First-principles data

Within r2SCAN, tetragonal Cr2IrRh (P4/mmm) is found to have a DOS near E_F (about ±0.4 eV) of 0.963 states/eV per atom and a Γ-point frequency of the computational cell's topmost phonon branch of 247.6 1/cm.

SrAgCuSi2 (F222) was studied in PBEsol, where its DOS near E_F (about ±0.4 eV) equals 0.321 states/eV per atom and its Γ-point frequency of the computational cell's topmost phonon branch equals 382.7 1/cm.

hexagonal WMo5C6 (P-6m2) was studied in HSE06, where its DOS near E_F (about ±0.4 eV) equals 0.153 states/eV per atom.

Within PBEsol, Al4N2PAs (I-42m) is found to have a DOS near E_F (about ±0.4 eV) of 0.179 states/eV per atom and a Γ-point frequency of the computational cell's topmost phonon branch of 543.5 1/cm.